Ba₆Ni₅O₁₅ [R32], +2% biaxial strain in the (10-10) plane by PBEsol+DMFT -> largest paramagnetic-state d-shell local moment at long times 1.934 μB, largest instantaneous d-shell moment m_inst 1.958 μB
Ru3GaGe2 [P6/mmm] by PBEsol+DMFT -> largest paramagnetic-state d-shell local moment at long times 0.282 μB, largest instantaneous d-shell moment m_inst 1.498 μB, quasi-particle mass in units of the bare band mass 1.330
V₂ZrTaW₄Si₄ [Amm2] by PBEsol+DMFT -> largest paramagnetic-state d-shell local moment at long times 0.556 μB, largest instantaneous d-shell moment m_inst 1.967 μB, quasi-particle mass in units of the bare band mass 1.209
CoPt2Cu3 [Pmmm], +1.5% biaxial strain in the (001) plane by PBEsol+DMFT -> largest paramagnetic-state d-shell local moment at long times 1.435 μB, largest instantaneous d-shell moment m_inst 1.833 μB, quasi-particle mass in units of the bare band mass 2.569